Simulation summary

Sc at the Mo(001)/TiN(001) coincidence interface, one solute atom per 0.79 nm², matched at 8:9 surface cells, rotated by 45°, TiN strained by -0.7% and -0.7% by PBEsol (remark: the same calculation in r2SCAN missed its lab check; an idealized interface, with no sites tried inside the TiN) → solute-induced change in the work of separation per solute atom in the Rice-Wang model, solute on the TiN side after fracture (negative = embrittling) 3.04 eV
a-HfO₂ on a-Al₂O₃, O atom (bonded to 3 Al at 1.80 to 1.86 Å; 4.1 Å from the defect's centre; 2.8 Å into the amorphous Al2O3 from the interface) at interstitial H (charge -1; 0.1 Å into the amorphous HfO2 from the interface) in a stack by r²SCAN ΔSCF on HSE06 geometries (remark: atoms' shifts narrowly missed their lab check; one small model of the interface; includes a wider rearrangement of the stack) → core-level shift (CLS) of O 1s from its mean binding energy inside the pristine (defect-free) amorphous Al₂O₃ -0.34 eV
a-In-Ga-O (cation ratio In:Ga = 2:1), In atom (neighbours O at 2.08, 2.13, 2.16 and 2.20 Å; H at 1.99 Å; nearest metal Ga at 3.04 Å; 1.99 Å from the defect) at an O vacancy holding one H (charge +1; as H on metal; the missing O was bonded to 4 In; nearest metals In at 2.1 Å, In at 2.1 Å, In at 2.4 Å, In at 2.5 Å and Ga at 3.4 Å) by HSE06 on r²SCAN geometries (remark: such values missed their lab check, which had only other elements; a learned potential made the glass) → ¹¹⁵In NMR quadrupolar coupling parameter C_Q -271 MHz, η (EFG) 0.18
gas-phase formation of GeH(OH)₃ and H₂ from GeH₂(OH)₂ and H₂O by protonolysis by ωB97M-V//ωB97X-D3(BJ) → Eckart tunneling correction factor for the highest transition state at 100 °C 4.5, Eckart tunneling correction factor for the highest transition state at 200 °C 2.3, Eckart tunneling correction factor for the highest transition state at 300 °C 1.7, Eckart tunneling correction factor for the highest transition state at 400 °C 1.5